Simulation summary

HSE gives Ir_Ga in β-gallia (charge +2, spin 1, on the Ga site with 6 O at a mean 2.00 Å, about Cs symmetry, nucleus: Ga with 6 O at 1.91 to 2.11 Å, 3.13 Å from the atom with the most spin, mean of 2 alike) (remark: the isotropic part lacks core polarization) a ⁶⁹Ga A-tensor eigenvalue of least magnitude of -10.3 MHz, an intermediate-magnitude principal value of the ⁶⁹Ga hyperfine tensor of -11.2 MHz and a largest-magnitude principal value of the ⁶⁹Ga hyperfine tensor of -11.4 MHz.
HSE gives Au_Ga in gallium(III) nitride (charge 0, spin 1, about Cs symmetry, nucleus: Ga with 4 N at 1.93 to 1.95 Å, 3.32 Å from the atom with the most spin, mean of 2 alike) (remark: the ground state is unsure; the isotropic part lacks core polarization) a ⁶⁹Ga A-tensor eigenvalue of least magnitude of -28.7 MHz, an intermediate-magnitude principal value of the ⁶⁹Ga hyperfine tensor of -29.4 MHz and a largest-magnitude principal value of the ⁶⁹Ga hyperfine tensor of -30.7 MHz.